Task: estimate the PBEsol on HSE06 geometries result for a carbon antisite on the silicon site complexed with substitutional vanadium on the silicon site in 4H-SiC (4H polytype, charge -1, spin 1, on the quasi-cubic site of Si and the quasi-cubic site of Si, about C1 symmetry, nucleus: V with 4 C at 2.01 to 2.05 Å, part of the defect and with the most spin) (remark: not checked against measurements).
Answer: eQV_zz/h (⁵¹V) -2.48 MHz